W-Ru-Ni compound WRu2Ni (P4/mmm, tetragonal), uniaxially strained by +2% along [001] / DFT (PBEsol) / average DOS within approximately ±0.2 eV of the Fermi level: 0.629 states/eV per atom / mean Fermi velocity ⟨vF⟩: 4.355 10⁵ m/s / E(ε) − E(0): 4.235 meV/atom / uniaxial stress (tension positive): 5.351 GPa
Li-Y-Pt-Sn compound LiYPtSn (F-43m, cubic) / rMS-RPBEl / hole effective mass mh* harmonically averaged over directions: 0.248 m_e